Simulation summary

TaVCN (P4/mmm, tetragonal) by PBEsol -> D(E) averaged from about 0.2 eV below to about 0.2 eV above EF 0.658 states/eV per atom, avg. Fermi velocity vF 4.825 10⁵ m/s, spin polarization around the Fermi energy 17.72 %, largest on-site spin moment 0.307 Bohr magnetons